Simulation summary

With HSE, we obtain for AgCrTeF₂ (P4/mmm) (120° spiral spin structure) a net magnetic moment μ of 0.0 μB/atom.
Calculations on TaWFe₂Co₈ (P4̄m2) with GGA-PBEsol yield a net magnetic moment μ of 1.0 μB/atom.
Calculations on W2MoVTe8 (P3m1) (+1.5% biaxial strain in the (0001) plane, other dimensions held) with MS0 yield a net magnetic moment μ of 0.1 μB/atom.
Calculations on Ag₄Ni₄Bi (I4/mmm) with GGA-PBEsol yield a net magnetic moment μ of 0.0 μB/atom.
With GGA-PBEsol, we obtain for Mn5CuGa4 (P4/mmm) a net magnetic moment μ of 1.1 μB/atom.
Calculations on Ni₃SbI₃ (Pm) (lattice fixed to that of Zn₃SbI₃) with PBEsol+SOC yield a net magnetic moment μ of 0.2 μB/atom.
Calculations on Eu₂Zn₇Al (P4̄m2) with HSE yield a net magnetic moment μ of 1.5 μB/atom.
Calculations on Mo2Mn (I4/mmm) (on the lattice of Nb2Mn) with OFR2 yield a net magnetic moment μ of 0.6 μB/atom.